Calculated properties

Compound; Symmetry; Functional; Mean bond length between the Rb site and its 10 nearest neighbours [Å]
Rb2Te5; #12; r2SCAN meta-GGA; 3.912